First-principles data

formula; symmetry; case; theory; remark; calculated minimum direct energy gap [eV]
MgY2F8 (magnesium yttrium fluoride); C2/m; (001) surface, 8.6 Å film; TASK; doubtful: the result may have an error that comes from the set-up or the analysis; 8.445